DFT results

## short-circuited W(110)/Hf0.5Zr0.5O2(001)/W(110) capacitor with a polar Pca2_1 film, 8 cation planes thick, ordered alloy, bcc W strained to fit the film, abrupt single-domain model, polarization counted from cubic fluorite, with 1/2 O added and 1/2 H added for each outermost cation at its top interface, polarized toward the top interface, at the interface that the polarization points away from
r2SCAN+rVV10 results
remark: not checked against measurements
areal density of O(film)–W(electrode) contacts: 18.9 per nm²
length of the shortest contact between oxygen in the film and tungsten in the electrode: 2.07 Å
average O–W contact length (O in the film, W in the electrode): 2.18 Å
areal density of Hf(film)–W(electrode) contacts: 15.1 per nm²
length of the shortest contact between hafnium in the film and tungsten in the electrode: 2.94 Å
average Hf–W contact length (Hf in the film, W in the electrode): 3.51 Å